First-principles data

Crystal; System; Functional; Remark; Result
amorphous InGaZnO4 of low density (5.53 g/cm³); "Zn atom (bonded to 4 O; to 5 O without the defect; 3.12 Å from the defect) at an O vacancy (charge +2; the missing O was bonded to 2 In and 1 Ga; nearest metals In at 2.5 Å, Ga at 3.0 Å, In at 3.0 Å, Zn at 3.1 Å and In at 3.3 Å)"; LAK on r2SCAN geometries; "such values missed their lab check; a learned potential made the glass"; quadrupole coupling C_Q of ⁶⁷Zn 25.8 MHz
amorphous Ga-Zn mixed oxide with a molar Ga-to-Zn ratio of 1:5; "Zn atom (bonded to 4 O; 3.72 Å from the defect) at interstitial H (charge -1; as a hydroxyl; nearest metals Zn at 2.4 Å, Zn at 2.4 Å, Zn at 2.6 Å, Zn at 2.6 Å and Zn at 2.7 Å)"; HSE06 on r2SCAN geometries; "such values missed their lab check; a learned potential made the glass; metals trap two of the electrons, and in HSE06 such forms are almost never as stable as charge +1; includes a lasting rearrangement of the glass"; quadrupole coupling C_Q of ⁶⁷Zn -13.3 MHz
a-In–Ga–Zn–O with cation ratio In:Ga:Zn = 1:1:4; "Zn atom (bonded to 4 O; 3.50 Å from the defect) at an O vacancy (charge 0; the missing O was bonded to 1 In, 1 Ga and 1 Zn; nearest metals Ga at 1.4 Å, Zn at 1.5 Å, In at 2.8 Å, Ga at 3.3 Å and Zn at 3.5 Å)"; LAK on r2SCAN geometries; "such values missed their lab check; a learned potential made the glass; the sign means little, as η is near 1"; quadrupole coupling C_Q of ⁶⁷Zn 17.4 MHz
amorphous In-Ga-Zn oxide (In:Ga:Zn = 1:1:2); Zn atom (bonded to 4 O at 1.91 to 2.02 Å), defect-free, quenched sample 5; r2SCAN meta-GGA; "such values missed their lab check; a learned potential made the glass"; "quadrupole coupling C_Q of ⁶⁷Zn 17.1 MHz; field-gradient asymmetry η 0.59"
amorphous In-Zn oxide (In:Zn = 1:3); "Zn atom (bonded to 4 O; 2.38 Å from the defect) at interstitial H (charge -1; as a hydroxyl; nearest metals Zn at 2.2 Å, Zn at 2.4 Å, Zn at 2.4 Å, Zn at 2.4 Å and Zn at 2.4 Å)"; LAK on r2SCAN geometries; "such values missed their lab check; a learned potential made the glass; it may ionize in a larger cell; metals trap two of the electrons, and in HSE06 such forms are almost never as stable as charge +1"; quadrupole coupling C_Q of ⁶⁷Zn -19.1 MHz
a-In–Ga–Zn–O with cation ratio In:Ga:Zn = 5:1:6; Zn atom (bonded to 5 O at 1.98 to 2.43 Å), quenched, defect-free, sample ID 2; r2SCAN meta-GGA; "such values missed their lab check; a learned potential made the glass"; "quadrupole coupling C_Q of ⁶⁷Zn -15.8 MHz; field-gradient asymmetry η 0.58"
a-In–Ga–Zn–O with cation ratio In:Ga:Zn = 2:1:3; "Zn atom (bonded to 4 O and 1 H; to 4 O without the defect; 2.04 Å from the defect) at an O vacancy holding two H (charge 0; as two H on metals; the missing O was bonded to 1 In and 2 Zn; nearest metals Zn at 2.2 Å, In at 2.2 Å, Zn at 2.4 Å, In at 2.9 Å and Zn at 3.2 Å)"; HSE06 on r2SCAN geometries; "such values missed their lab check; a learned potential made the glass; the sign means little, as η is near 1"; quadrupole coupling C_Q of ⁶⁷Zn -15.8 MHz
a-In–Ga–Zn–O with cation ratio In:Ga:Zn = 1:3:6; "Zn atom (bonded to 4 O; to 5 O without the defect; 2.11 Å from the defect) at an O vacancy (charge 0; the missing O was bonded to 1 Ga and 3 Zn; nearest metals Zn at 2.1 Å, Zn at 2.1 Å, Zn at 2.5 Å, Ga at 2.6 Å and Ga at 3.1 Å)"; r2SCAN meta-GGA; "such values missed their lab check; a learned potential made the glass"; "quadrupole coupling C_Q of ⁶⁷Zn 22.6 MHz; field-gradient asymmetry η 0.59"
a-In–Ga–Zn–O with cation ratio In:Ga:Zn = 2:1:2; "Zn atom (bonded to 4 O; 3.66 Å from the defect) at an O vacancy (charge 0; the missing O was bonded to 2 In and 2 Zn; nearest metals Zn at 1.6 Å, Zn at 1.7 Å, In at 1.9 Å, In at 2.6 Å and Ga at 3.4 Å)"; LAK on r2SCAN geometries; "such values missed their lab check; a learned potential made the glass; the sign means little, as η is near 1"; quadrupole coupling C_Q of ⁶⁷Zn 26.9 MHz
amorphous In-Zn mixed oxide with a molar In-to-Zn ratio of 1:1; "Zn atom (bonded to 4 O; 3.87 Å from the defect) at an O vacancy (charge 0; the missing O was bonded to 3 In and 1 Zn; nearest metals Zn at 1.9 Å, In at 2.1 Å, In at 2.2 Å, In at 2.7 Å and Zn at 3.3 Å)"; LAK on r2SCAN geometries; "such values missed their lab check; a learned potential made the glass; the structure isn't a minimum in HSE06; it may ionize in a larger cell"; quadrupole coupling C_Q of ⁶⁷Zn 19.7 MHz
amorphous Ga-Zn mixed oxide with a molar Ga-to-Zn ratio of 1:2; Zn atom (bonded to 4 O at 1.96 to 2.12 Å), quenched, defect-free, sample ID 1; r2SCAN meta-GGA; "such values missed their lab check; a learned potential made the glass"; "quadrupole coupling C_Q of ⁶⁷Zn 5.0 MHz; field-gradient asymmetry η 0.39"